Task: estimate the r²SCAN result for the 197Au Mössbauer spectrum of Al6AuY2Si4 (R-3m).
Answer: quadrupole splitting ΔEQ of Au 0.83 mm/s, Vzz at the Au nucleus 7.85 ×10²¹ V/m² and asymmetry parameter η of the Au EFG tensor 0.00

Q: What does r2SCAN+rVV10 give for the 197Au Mössbauer spectrum of Nb2AuS6 (C2/m)?
A: The quadrupole splitting ΔEQ of Au is 1.61 mm/s, the Vzz at the Au nucleus is 15.1 ×10²¹ V/m² and the asymmetry parameter η of the Au EFG tensor is 0.22.

Q: What does r²SCAN give for the 193Ir Mössbauer spectrum of Ir2CaSi2 (I4/mmm)?
A: The quadrupole splitting ΔEQ of Ir is 0.69 mm/s, the Vzz at the Ir nucleus is 4.47 ×10²¹ V/m² and the asymmetry parameter η of the Ir EFG tensor is 0.00.

Task: estimate the r²SCAN result for the 193Ir Mössbauer spectrum of IrInBa4O8 (Cmmm).
Answer: quadrupole splitting ΔEQ of Ir 3.91 mm/s, Vzz at the Ir nucleus 25.4 ×10²¹ V/m² and asymmetry parameter η of the Ir EFG tensor 0.01

Q: What does r²SCAN give for the 193Ir Mössbauer spectrum of NaNiIrO4 (Imma)?
A: The quadrupole splitting ΔEQ of Ir is -1.45 mm/s, the Vzz at the Ir nucleus is -9.39 ×10²¹ V/m² and the asymmetry parameter η of the Ir EFG tensor is 0.04.

Q: What does r²SCAN give for the 193Ir Mössbauer spectrum of In3AuIr2Y3 (P-62m)?
A: The quadrupole splitting ΔEQ of Ir is 5.27 mm/s, the Vzz at the Ir nucleus is 34.1 ×10²¹ V/m² and the asymmetry parameter η of the Ir EFG tensor is 0.00.

Task: estimate the r²SCAN result for the 193Ir Mössbauer spectrum of Ca2Ir3Ga (R-3m).
Answer: quadrupole splitting ΔEQ of Ir -4.11 mm/s, Vzz at the Ir nucleus -26.3 ×10²¹ V/m² and asymmetry parameter η of the Ir EFG tensor 0.27

Task: estimate the r²SCAN result for the 193Ir Mössbauer spectrum of IrVP (Pnma).
Answer: quadrupole splitting ΔEQ of Ir -0.90 mm/s, Vzz at the Ir nucleus -5.69 ×10²¹ V/m² and asymmetry parameter η of the Ir EFG tensor 0.41

Task: estimate the r²SCAN result for the 193Ir Mössbauer spectrum of La5IrGe2N (Cmc21).
Answer: quadrupole splitting ΔEQ of Ir -5.53 mm/s, Vzz at the Ir nucleus -35.4 ×10²¹ V/m² and asymmetry parameter η of the Ir EFG tensor 0.26

Q: What does r²SCAN give for the 193Ir Mössbauer spectrum of IrMoZr2 (P4/mmm)?
A: The quadrupole splitting ΔEQ of Ir is 4.07 mm/s, the Vzz at the Ir nucleus is 26.4 ×10²¹ V/m² and the asymmetry parameter η of the Ir EFG tensor is 0.00.

Q: What does r²SCAN give for the 197Au Mössbauer spectrum of In3AuPd12 (P4/mmm)?
A: The quadrupole splitting ΔEQ of Au is 0.11 mm/s, the Vzz at the Au nucleus is 1.06 ×10²¹ V/m² and the asymmetry parameter η of the Au EFG tensor is 0.00.

Task: estimate the r²SCAN result for the 197Au Mössbauer spectrum of Al2AuRu (P4/mmm).
Answer: quadrupole splitting ΔEQ of Au -2.30 mm/s, Vzz at the Au nucleus -21.7 ×10²¹ V/m² and asymmetry parameter η of the Au EFG tensor 0.00

Task: estimate the r2SCAN+rVV10 result for the 197Au Mössbauer spectrum of Nb2AuTe4 (C2/m).
Answer: quadrupole splitting ΔEQ of Au -1.28 mm/s, Vzz at the Au nucleus -11.5 ×10²¹ V/m² and asymmetry parameter η of the Au EFG tensor 0.55

Task: estimate the r²SCAN result for the 193Ir Mössbauer spectrum of VCoIrZn (F-43m).
Answer: quadrupole splitting ΔEQ of Ir -0.14 mm/s, Vzz at the Ir nucleus -0.90 ×10²¹ V/m² and asymmetry parameter η of the Ir EFG tensor 0.00

Task: estimate the r²SCAN result for the 197Au Mössbauer spectrum of ZnAuPdBa (R3m).
Answer: quadrupole splitting ΔEQ of Au 2.54 mm/s, Vzz at the Au nucleus 24.0 ×10²¹ V/m² and asymmetry parameter η of the Au EFG tensor 0.00

Q: What does r²SCAN give for the 197Au Mössbauer spectrum of AlAuZr (P-6m2)?
A: The quadrupole splitting ΔEQ of Au is 3.42 mm/s, the Vzz at the Au nucleus is 32.2 ×10²¹ V/m² and the asymmetry parameter η of the Au EFG tensor is 0.00.

Task: estimate the r2SCAN+rVV10 result for the 197Au Mössbauer spectrum of AuLaBaS3 (Pnma).
Answer: quadrupole splitting ΔEQ of Au -1.44 mm/s, Vzz at the Au nucleus -12.6 ×10²¹ V/m² and asymmetry parameter η of the Au EFG tensor 0.72

Q: What does r²SCAN give for the 197Au Mössbauer spectrum of Au2PdMn2 (C2/m)?
A: The quadrupole splitting ΔEQ of Au is -1.08 mm/s, the Vzz at the Au nucleus is -10.2 ×10²¹ V/m² and the asymmetry parameter η of the Au EFG tensor is 0.07.

Task: estimate the r²SCAN result for the 197Au Mössbauer spectrum of Zn9Au2Sr (I41/amd).
Answer: quadrupole splitting ΔEQ of Au 1.53 mm/s, Vzz at the Au nucleus 14.2 ×10²¹ V/m² and asymmetry parameter η of the Au EFG tensor 0.24

Task: estimate the r²SCAN result for the 197Au Mössbauer spectrum of GaAu2Mg3 (Immm).
Answer: quadrupole splitting ΔEQ of Au -0.46 mm/s, Vzz at the Au nucleus -4.13 ×10²¹ V/m² and asymmetry parameter η of the Au EFG tensor 0.54

Task: estimate the r2SCAN+rVV10 result for the 197Au Mössbauer spectrum of SnAuAsTe3 (P21/m).
Answer: quadrupole splitting ΔEQ of Au -1.39 mm/s, Vzz at the Au nucleus -12.6 ×10²¹ V/m² and asymmetry parameter η of the Au EFG tensor 0.52

Q: What does r²SCAN give for the 193Ir Mössbauer spectrum of AlIrNiY2 (Imm2)?
A: The quadrupole splitting ΔEQ of Ir is -4.94 mm/s, the Vzz at the Ir nucleus is -28.6 ×10²¹ V/m² and the asymmetry parameter η of the Ir EFG tensor is 0.88.

Task: estimate the r²SCAN result for the 197Au Mössbauer spectrum of Sn2ZnAu (R3m).
Answer: quadrupole splitting ΔEQ of Au 1.00 mm/s, Vzz at the Au nucleus 9.39 ×10²¹ V/m² and asymmetry parameter η of the Au EFG tensor 0.01

Task: estimate the r²SCAN result for the 197Au Mössbauer spectrum of ZnAu2RhSc4 (R-3m).
Answer: quadrupole splitting ΔEQ of Au 0.28 mm/s, Vzz at the Au nucleus 2.60 ×10²¹ V/m² and asymmetry parameter η of the Au EFG tensor 0.00